Computed values

lanthanum cobalt nickel boride LaCo$_2$NiB$_2$ (Cmmm) | DFT (r2SCAN) | atomic volume: 11.5 Å³/atom
Cs2PtF6 (P-3m1) | DFT (r2SCAN) | atomic volume: 18.7 Å³/atom